Compound; Case; Method; Widest angle at niobium between Nb–Cl and Nb–O bonds [°]
gaseous NbOCl3⁺; doublet, cation of: trichlorooxoniobium; ωB97X-D3(BJ); 109